Task: estimate the PBEsol result for Fe substituting for Cu (site 3 of 3) in Mg3IrCu2 in P-3m1 (1 in 12) (remark: doubtful).
Answer: electronic density of states near the Fermi level (within about 0.4 eV) 0.406 states/eV per atom

Q: What does HSE06 give for Ti₆Ga₂As (titanium gallium arsenide) in No. 189?
A: The electronic density of states near the Fermi level (within about 0.4 eV) is 0.533 states/eV per atom.

Task: estimate the PBEsol result for Y at the Hf position (YHf) in ordered MgHf₀.₅Zr₀.₅Rh₂ in No. 123 (site fraction 1/4).
Answer: electronic density of states near the Fermi level (within about 0.4 eV) 0.283 states/eV per atom

Task: estimate the PBEsol result for SrNi₄O₈ (strontium nickel oxide) in No. 166.
Answer: electronic density of states near the Fermi level (within about 0.4 eV) 0.648 states/eV per atom, spin polarisation near the Fermi level 45.24 % and maximum spin magnetic moment on a single atom 0.994 Bohr magnetons

Task: estimate the r2SCAN result for Li at the Ni position (LiNi) (site 1 of 4) in intermetallic CoPdNi₄ in No. 8 (site fraction 1/24).
Answer: electronic density of states near the Fermi level (within about 0.4 eV) 0.995 states/eV per atom, spin polarisation near the Fermi level -71.72 %, total spin moment ms of the cell 29.86 Bohr magnetons and maximum spin magnetic moment on a single atom 2.057 Bohr magnetons

Q: What does r2SCAN give for a neutral Y vacancy (3-fold site) in Y5Pd2Ag in Fmmm (32-atom cell)?
A: The electronic density of states near the Fermi level (within about 0.4 eV) is 1.019 states/eV per atom.

Task: estimate the r2SCAN result for intermetallic HfRh₂Ga in No. 123.
Answer: electronic density of states near the Fermi level (within about 0.4 eV) 0.447 states/eV per atom

Q: What does r2SCAN+D3(BJ)-ATM give for Ga at the In position (GaIn) (4-fold site) in ScIn₂S₄ (scandium indium sulfide) in No. 74 (site fraction 1/8)?
A: The electronic density of states near the Fermi level (within about 0.4 eV) is 0.365 states/eV per atom.

Task: estimate the MVS result for rhombohedral Bi in No. 166 (remark: doubtful).
Answer: electronic density of states near the Fermi level (within about 0.4 eV) 0.086 states/eV per atom

Task: estimate the HSE06 result for Mg2Rh3In in Cmmm.
Answer: electronic density of states near the Fermi level (within about 0.4 eV) 0.328 states/eV per atom

Q: What does PBEsol give for Y₃Sb (yttrium antimonide) in No. 1?
A: The electronic density of states near the Fermi level (within about 0.4 eV) is 1.362 states/eV per atom.

Task: estimate the PBEsol result for Ti substituting for Ta (6-fold site) in Ta3ZnC2 in P63/mmc (1 in 24).
Answer: electronic density of states near the Fermi level (within about 0.4 eV) 0.382 states/eV per atom

Q: What does GFN1-xTB (tight binding) give for Bi substituting for Ca in CaTi2O4 in Cmcm (1 in 6)?
A: The electronic density of states near the Fermi level (within about 0.4 eV) is 0.981 states/eV per atom.

Task: estimate the mBEEF result for L12 SnNi₃.
Answer: electronic density of states near the Fermi level (within about 0.4 eV) 0.751 states/eV per atom

Q: What does MS2 give for a freestanding sheet of TiS₂ (titanium sulfide)?
A: The electronic density of states near the Fermi level (within about 0.4 eV) is 0.121 states/eV per atom.

Task: estimate the r2SCAN result for Ga at the Al position (GaAl) (13-fold site) in phi-Al₁₀Mn₃ (site fraction 1/20).
Answer: electronic density of states near the Fermi level (within about 0.4 eV) 0.389 states/eV per atom, spin polarisation near the Fermi level -14.23 %, total spin moment ms of the cell 10.69 Bohr magnetons and maximum spin magnetic moment on a single atom 2.138 Bohr magnetons